r²SCAN run on ordered AlP0.4As0.6 in I-4m2 finished: unit-cell parameter a = 3.956 Å, c-axis lattice parameter = 27.96 Å, ρ = 3.201 g/cm³, mean NN distance = 2.411 Å, separation of the closest pair of atoms = 2.390 Å
PBE+D3(BJ) run on ZrSnTe4 in P2/m finished: enthalpy of formation = -0.46 eV/atom
r2SCAN+rVV10 run on TiMo3S8 in P-6m2, niobium incorporated on the molybdenum sublattice (site 2 of 2), x_Nb = 8.33% finished: electronic DOS in a window of about ±0.4 eV centered on the Fermi energy = 0.205 states/eV per atom
GGA-PBEsol run on ZnSnCTe(11-20) surface in R3m, thickness t = 5.7 Å finished: electronic DOS in a window of about ±0.2 eV centered on the Fermi energy = 0.360 states/eV per atom